Calculations on a neutral Sn-on-Cu antisite (site 5 of 5) in trigonal Au1 Bi3 Cu5 Sn3 [#156] (36-atom cell, chemical potentials of the pure elements) with DFT (PBEsol) yield an energy of formation of 0.68 eV. Calculations on VNbO4 [P2/c] with hybrid DFT (HSE06) yield a minimum distance between any two atoms of 1.884 angstrom. Calculations on TiCo2Al3 [P4/mmm] with DFT (PBEsol) yield a bulk modulus B_0 of 159 GPa. With DFT (LDA), we obtain for As substituting for N (site 2 of 2) in triclinic Mg1 N1 Sc3 [#1] (substituted fraction x = 1/6) (remark: doubtful: it includes the strain energy of another functional's geometry) a substitution energy of 3.46 eV. Calculations on a neutral Sc vacancy (site 2 of 2) in orthorhombic In3 N7 Sc4 [#71] (28-atom supercell) with v2-sregTM (remark: doubtful: the moment doesn't fit the electron count, so bands are partly filled on this k-mesh) yield a net magnetic moment of the simulation cell (spin only) of 2.674 μB and a largest local magnetic moment (spin contribution) of 0.319 μB. Calculations on orthorhombic Ni1 Si2 Zr1 [#63] with hybrid DFT (HSE06) yield an electronic DOS in a window of about ±0.4 eV centered on the Fermi energy of 0.184 states/eV per atom. With MACE-MPA-0 (machine-learned potential), we obtain for a neutral N interstitial in Ca5Y3S8 [R-3m] (32-atom cell, from the pure elements) an energy of formation of 0.83 eV. With hybrid DFT (HSE06), we obtain for Hf substituting for Ta (site 2 of 2) in tetragonal ordered Ta0.625Nb0.375C [#123] (substituted fraction x = 1/10) an electronic DOS in a window of about ±0.4 eV centered on the Fermi energy of 0.269 states/eV per atom. Calculations on Ti substituting for Nb in tetragonal Hf1 Mo3 Nb2 [#123] (substituted fraction x = 1/8) with DFT (r2SCAN) yield an a of 3.231 angstrom, a length of lattice vector c of 9.811 angstrom, a ⟨d⟩ from the doped site to its 8 NNs of 2.781 angstrom and a relative variation of the volume per atom of -0.400 %. Calculations on Ta3Nb3PdPt [R3] with MACE-MPA-0 (machine-learned potential) yield a volume of 17.3 Å^3/atom. Calculations on monoclinic Fe11 Si1 [#12] with optPBE-vdW yield an electronic DOS in a window of about ±0.4 eV centered on the Fermi energy of 0.943 states/eV per atom, a spin polarization near E_F of 7.08 % and a largest local magnetic moment (spin contribution) of 2.370 μB. Calculations on a neutral Fr vacancy in monoclinic Br4 Fr1 Nb1 O1 [#5] (35-atom cell, chemical potentials of the pure elements) with hybrid DFT (HSE06) (remark: doubtful: it includes the strain energy of another functional's geometry) yield an energy of formation of 4.39 eV. With hybrid DFT (HSE06), we obtain for Ga3N2As [P3m1] an electronic DOS in a window of about ±0.4 eV centered on the Fermi energy of 0.060 states/eV per atom. With HISS, we obtain for a neutral Mg self-interstitial in tetragonal Ca2 Mg1 P3 Pt7 [#119] (26-atom supercell) an electronic DOS in a window of about ±0.4 eV centered on the Fermi energy of 0.214 states/eV per atom. Calculations on the (010) face of orthorhombic Cd2 Hg1 Se1 Te2 [#36] (11.7 Å thick film) with hybrid DFT (HSE06) yield a calculated E_g^dir of 1.652 eV. Calculations on the (110) face of tetragonal Co1 Fe3 Mn1 Ni1 [#99] (5.2 Å thick film) with DFT (r2SCAN) (remark: doubtful: it includes the strain energy of another functional's geometry) yield a surface energy σ of 1.78 J m⁻². With MACE-MPA-0 (machine-learned potential), we obtain for the (100) face of tetragonal As1 Nd1 O1 Zn1 [#129] (4.0 Å thick film) a surface energy σ of 0.77 J m⁻². Calculations on the (11-20) surface of Na2Li2SrP2 [R-3m] (8.8 Å film) with SevenNet-l3i5 (machine-learned potential) yield a surface energy σ of 0.56 J m⁻². With r2SCAN+rVV10, we obtain for a neutral La vacancy in rhombohedral La1 Na1 Se2 [#166] (52-atom cell, chemical potentials of the pure elements) an energy of formation of 9.85 eV. Calculations on Ba substituting for Zr in tetragonal dizirconium silicide (Zr2Si) [#140] (substituted fraction x = 1/16) with hybrid DFT (HSE06) (remark: doubtful: it includes the strain energy of another functional's geometry) yield a substitution energy of 4.51 eV. With DFT (r2SCAN), we obtain for a neutral N vacancy in Zr5Si3N [P-31m] (54-atom cell, from the pure elements) an energy of formation of 3.23 eV. With PBEsol+DMFT, we obtain for Sb substituting for Al in D03-ordered triiron aluminide (substituted fraction x = 1/8) a largest paramagnetic-state d-shell local moment at long times of 2.339 μB and a largest instantaneous d-shell magnetic moment of 2.619 μB. With DFT (r2SCAN), we obtain for Sc substituting for Zr in hexagonal Ag1 Cu1 Zr1 [#187] (substituted fraction x = 1/12) an electronic DOS in a window of about ±0.4 eV centered on the Fermi energy of 0.638 states/eV per atom. With r2SCAN+D3(BJ), we obtain for Ba2GaNbO6 [P4/mmm] a calculated largest energy gap near the Fermi level of 0.991 eV and a calculated ε(lowest unoccupied) − ε(highest occupied) of 0.991 eV. Calculations on a neutral N vacancy (next to 2 Ti and 4 Zr) in Zr2Ti2VN5 [I4mm] (50-atom cell, from the pure elements) with DFT (r2SCAN) yield an energy of formation of 2.96 eV. With WC, we obtain for hexagonal Fe5 Mn1 [#191] (remark: doubtful: it includes the strain energy of another functional's geometry) an enthalpy of formation of 0.20 eV/atom. With DFT (LDA), we obtain for Pb substituting for Bi in hexagonal As1 Bi1 Zr2 [#194] (substituted fraction x = 1/8) (remark: doubtful: it includes the strain energy of another functional's geometry) a substitution energy of 0.68 eV. Calculations on orthorhombic Se5 Ta1 V1 [#31] with vdW-DF3-opt2 yield an electron effective mass of 1.13 m_e. With DFT (r2SCAN), we obtain for a neutral Ru vacancy (next to 12 Mn, 3 Nb and 1 Ru) in trigonal Mn8 Nb1 Ru3 [#156] (36-atom supercell) an electronic DOS in a window of about ±0.4 eV centered on the Fermi energy of 1.093 states/eV per atom. Calculations on Mn2Co2SiGe [Pmn21] with DFT (r2SCAN) yield a volume of 12.5 Å^3/atom. With r2SCAN+SOC, we obtain for the (010) face of monoclinic As1 Cu1 Fr1 [#12] (8.3 Å thick film) (remark: doubtful: it includes the strain energy of another functional's geometry) a surface energy σ of 0.65 J m⁻². Calculations on the (11-20) face of trigonal ordered Cd0.5Hg0.5S0.25Se0.75 [#156] (8.6 Å thick film) with DFT (PBEsol) yield an ionisation energy of 5.69 eV.